Calculated properties

Ba2WO5 [Pnma] (temperature: 300) was studied in HSE06, where its c-axis κl at T = 300 K obtained by solving the BTE at the HSE06 level equals 0.90 W m⁻¹ K⁻¹.
Within HSE06, Ba3LaLu2ScO9 [R3] (temperature: 300) is found to have a c-axis κl at T = 300 K obtained by solving the BTE at the HSE06 level of 1.86 W m⁻¹ K⁻¹.
La2(SO4)(SeO3)2 [C2/c] (temperature: 300) was studied in HSE06, where its c-axis κl at T = 300 K obtained by solving the BTE at the HSE06 level equals 0.83 W m⁻¹ K⁻¹.
Within HSE06, Na3In2Hf4N8F [P-3m1] (temperature: 300) is found to have a c-axis κl at T = 300 K obtained by solving the BTE at the HSE06 level of 2.02 W m⁻¹ K⁻¹.
Within HSE06, zircon-type yttrium orthoarsenate (temperature: 300) is found to have a c-axis κl at T = 300 K obtained by solving the BTE at the HSE06 level of 16.73 W m⁻¹ K⁻¹.
Within HSE06, BaLa3SbSi3O13 [P21] (temperature: 300) is found to have a c-axis κl at T = 300 K obtained by solving the BTE at the HSE06 level of 0.80 W m⁻¹ K⁻¹.
ZnGa3GeP5 [C2221] (temperature: 300) was studied in HSE06, where its c-axis κl at T = 300 K obtained by solving the BTE at the HSE06 level equals 59.98 W m⁻¹ K⁻¹.
Within HSE06, ZrSnO4 [Cmmm] (temperature: 300) is found to have a c-axis κl at T = 300 K obtained by solving the BTE at the HSE06 level of 40.97 W m⁻¹ K⁻¹.
Within HSE06, beryllium orthovanadate (Be3V2O8) [C2] (temperature: 300) is found to have a c-axis κl at T = 300 K obtained by solving the BTE at the HSE06 level of 20.48 W m⁻¹ K⁻¹.
FeOsSi4 [Cmce] (temperature: 300) was studied in HSE06, where its c-axis κl at T = 300 K obtained by solving the BTE at the HSE06 level equals 19.47 W m⁻¹ K⁻¹.
Li2Ta2TeO9 [R3c] (temperature: 300) was studied in HSE06, where its c-axis κl at T = 300 K obtained by solving the BTE at the HSE06 level equals 7.22 W m⁻¹ K⁻¹.
Within HSE06, Si5C2N4 [P63cm] (temperature: 300, grain: 20) is found to have a c-axis κl at T = 300 K obtained by solving the BTE at the HSE06 level of 202.14 W m⁻¹ K⁻¹.
tungstic oxide (WO3) [Pc] (temperature: 300) was studied in HSE06, where its c-axis κl at T = 300 K obtained by solving the BTE at the HSE06 level equals 3.36 W m⁻¹ K⁻¹.
La3Bi2ThHO3 [Pmm2] (temperature: 300) was studied in HSE06, where its c-axis κl at T = 300 K obtained by solving the BTE at the HSE06 level equals 2.03 W m⁻¹ K⁻¹.
Within HSE06, CsCuO [I4/mmm] (temperature: 300) is found to have a c-axis κl at T = 300 K obtained by solving the BTE at the HSE06 level of 0.91 W m⁻¹ K⁻¹.
ZnBeGeSiN4 [I-4] (temperature: 300) was studied in HSE06, where its c-axis κl at T = 300 K obtained by solving the BTE at the HSE06 level equals 61.93 W m⁻¹ K⁻¹.
molybdic oxide (MoO3) [P63/m] (temperature: 300) was studied in HSE06, where its c-axis κl at T = 300 K obtained by solving the BTE at the HSE06 level equals 8.13 W m⁻¹ K⁻¹.
2H-SiC [P63mc] (temperature: 300) was studied in HSE06, where its c-axis κl at T = 300 K obtained by solving the BTE at the HSE06 level equals 481.89 W m⁻¹ K⁻¹. Experimentally, SiC (4H, P63mc) has a thermal conductivity of 345 W/(m K) (single crystal, along c, 300 K, semi-insulating).
Within HSE06, MgZnO2 [P3m1] (temperature: 300) is found to have a c-axis κl at T = 300 K obtained by solving the BTE at the HSE06 level of 38.64 W m⁻¹ K⁻¹.
Within HSE06, ZnGaON [R3m] (temperature: 300, grain: 20) is found to have a c-axis κl at T = 300 K obtained by solving the BTE at the HSE06 level of 56.60 W m⁻¹ K⁻¹.
K2HgGeTe4 [I-42m] (temperature: 300) was studied in HSE06, where its c-axis κl at T = 300 K obtained by solving the BTE at the HSE06 level equals 1.04 W m⁻¹ K⁻¹.
Na5Cu7O6 [Immm] (temperature: 300) was studied in HSE06, where its c-axis κl at T = 300 K obtained by solving the BTE at the HSE06 level equals 1.90 W m⁻¹ K⁻¹.
Within HSE06, YbS2 [Pa-3] (temperature: 300) is found to have a c-axis κl at T = 300 K obtained by solving the BTE at the HSE06 level of 2.35 W m⁻¹ K⁻¹.
Within HSE06, PbMg4GeV2O12 [I212121] (temperature: 300) is found to have a c-axis κl at T = 300 K obtained by solving the BTE at the HSE06 level of 1.65 W m⁻¹ K⁻¹.
AlWO4 [C2/m] (temperature: 300) was studied in HSE06, where its c-axis κl at T = 300 K obtained by solving the BTE at the HSE06 level equals 25.86 W m⁻¹ K⁻¹.
Within HSE06, Na2PtO2 [Immm] (temperature: 300) is found to have a c-axis κl at T = 300 K obtained by solving the BTE at the HSE06 level of 7.12 W m⁻¹ K⁻¹.
Within HSE06, aluminium nitride (AlN) (temperature: 300) is found to have a c-axis κl at T = 300 K obtained by solving the BTE at the HSE06 level of 311.98 W m⁻¹ K⁻¹. In experiments on it, the thermal conductivity is 285 W/(m K) (hexagonal).
Within HSE06, Sr2LaAlO5 [P21/c] (temperature: 300) is found to have a c-axis κl at T = 300 K obtained by solving the BTE at the HSE06 level of 2.33 W m⁻¹ K⁻¹.
Within HSE06, GaAlO3 [Pnma] (temperature: 300) is found to have a c-axis κl at T = 300 K obtained by solving the BTE at the HSE06 level of 15.67 W m⁻¹ K⁻¹.
ZnSnTeO6 [P42nm] (temperature: 300) was studied in HSE06, where its c-axis κl at T = 300 K obtained by solving the BTE at the HSE06 level equals 14.46 W m⁻¹ K⁻¹.